Computed values

r2SCAN-D4//ωB97X-D3(BJ) run on VO → V + O (gas phase) (remark: not checked against measurements; a ground state's spin is unsure) finished: bond dissociation energy at 0 K = 7.12 eV
PBEsol ΔSCF on r2SCAN+rVV10 geometries run on amorphous InGaZnO4 with 6.9 OH per nm², surface Ga atom (bonded to 3 O, and to Cl of the adsorbate; 1.1 Å below the adsorbate-free surface's top heavy atom) beside reacted SiH2Cl2 (split into ClH2Si (on O) and Cl (on Ga)), coverage 0.86 per nm² (remark: its lab check passed, but had no case like this; one small patch, and a learned potential made the glass; the surface is metastable, as it has a lower form; its calibration, in a metal, may not carry over; other products may be lower) finished: core-level Ga 2p3/2 binding energy (from the vacuum level of the adsorbate-free surface, calibrated to one measured line) = 1122.18 eV
r2SCAN run on wurtzite AlN with Li on 12.5% of the cation sites and Si on 25% of the cation sites, stress-free, one quasi-random Al30Si12Li6N48 cell, single domain (remark: not checked against measurements) finished: elastic constant C11 = 368 GPa, elastic constant C12 = 118 GPa, elastic constant C13 = 95 GPa, elastic constant C33 = 354 GPa, elastic constant C44 = 115 GPa
r2SCAN+rVV10 run on antipolar orthorhombic Pbca ZrO₂ with a titanium cation fraction of 6.25%, in-plane lattice fixed to the polar phase's (111) plane at +3% biaxial strain, most stable orientation of this phase, one Zr₃₀Ti₂O₆₄ special quasirandom structure (remark: not checked against measurements) finished: shortest edge of the pseudocubic cell = 5.087 Å, middle edge of the pseudocubic cell = 5.128 Å, longest edge of the pseudocubic cell = 5.315 Å
HSE06 run on HfO₂/SiO₂/Si(001), O atom (bonded to 2 Si at 1.59 to 1.65 Å with an angle of 157°; 2.5 Å from the defect's centre; at the Si/SiO2 interface at the channel's upper face) at interstitial H (charge +1; 0.7 Å into the Si from the Si/SiO2 interface at the channel's upper face) in a stack (remark: one small model of the interface) finished: intrinsic-atomic-orbital (IAO) charge of O (ground state) = -0.90 e
B2GP-PLYP-D3(BJ)//ωB97X-D3(BJ) run on the gas-phase dissociative ionization e⁻ + Sn(O2CH) → Sn⁺ + O2CH + 2 e⁻ (remark: not checked against measurements) finished: thermochemical threshold energy at 0 K = 11.34 eV
r2SCAN run on Si₃Ge (space group P-4m2) in which Al replaces 1.56% of the Ge atoms (1.9×10²⁰ cm⁻³), ordered-alloy model without spin-orbit coupling, periodic arrangement of neutral dopant atoms, undoped bulk r2SCAN cell dimensions (remark: not checked against measurements) finished: number of free holes per dopant = 1
RPBE//r2SCAN+rVV10 run on bare rutile TiO2(110), reaction Ti* + MoF6(g) → [1 Mo in Ti's place, with 2 F adsorbed]* + TiF4(g) at a top Ti atom (originally bonded to 5 O), 1.15 nm² cell (remark: not checked against measurements; sensitive to the slab's thickness) finished: reaction energy of the conversion = -1.98 eV